Simulation summary

zinc tin nitride (space group Pmn2₁, no. 31); SevenNet-l3i5 (machine-learned potential); total energy with respect to the Pna21-ordered phase 87.83 meV per atom